r2SCAN+U gives Li4Zn7CoMo8Re4O48 [R3m] a volume of 39.6 Å³ per atom.
r2SCAN+rVV10 predicts that AgAt [F-43m] has a density of 7.03 g/cm³.
r2SCAN+U predicts that GdFeO3-type TmVO3 (remark: 4f moments left out) has a net magnetic moment of 0.00 μB per atom.
r2SCAN+rVV10 gives InAlSnO4 [Pc] a volume of 12.8 Å³ per atom.